gas-phase dissociative ionization e⁻ + GeCl3(SMe) → GeCl3 + SMe⁺ (rearranged) + 2 e⁻
functional: PBE0-D3(BJ)//ωB97X-D3(BJ)
remark: not checked against measurements
thermochemical threshold E$_{th}$(0 K): 10.98 eV

gas-phase dissociative electron attachment e⁻ + Ni(allyl)(hfac) → Ni(allyl)⁻ + hfac, hfac: hexafluoroacetylacetonato
functional: B2GP-PLYP-D3(BJ)//ωB97X-D3(BJ)
remark: not checked against measurements
thermochemical threshold E$_{th}$(0 K): 4.41 eV

gas-phase dissociative ionization e⁻ + Zr(OMe)4(PH3) → Zr(OMe)3(PH3) + OCH3⁺ (rearranged) + 2 e⁻
functional: ωB97M-V//ωB97X-D3(BJ)
remark: not checked against measurements
thermochemical threshold E$_{th}$(0 K): 11.94 eV

gas-phase dissociative ionization e⁻ + InMe(NHtBu) → InMe⁺ + NHtBu + 2 e⁻
functional: CCSD(T)//ωB97X-D3(BJ)
remark: not checked against measurements
thermochemical threshold E$_{th}$(0 K): 8.82 eV

gas-phase dissociative ionization e⁻ + TeCl(OtBu) → TeCl⁺ + OtBu + 2 e⁻
functional: CCSD(T)//ωB97X-D3(BJ)
remark: not checked against measurements
thermochemical threshold E$_{th}$(0 K): 11.27 eV

gas-phase dissociative electron attachment e⁻ + MnCp(CO)(OH2) → MnCp(OH2)⁻ (as loosely held pieces) + CO
functional: PBE0-D3(BJ)//ωB97X-D3(BJ)
remark: not checked against measurements; a ground state's spin is unsure
thermochemical threshold E$_{th}$(0 K): 0.13 eV

the gas-phase dissociative ionization e⁻ + AsH(NEtMe)2 → AsH(NEtMe)⁺ + NEtMe + 2 e⁻
functional: B2GP-PLYP-D3(BJ)//ωB97X-D3(BJ)
remark: not checked against measurements
thermochemical threshold E$_{th}$(0 K): 8.85 eV

gas-phase dissociative electron attachment e⁻ + PdCp2 → PdCp⁻ (rearranged) + Cp
functional: ωB97M-V//ωB97X-D3(BJ)
remark: not checked against measurements; a ground state's spin is unsure
thermochemical threshold E$_{th}$(0 K): 1.11 eV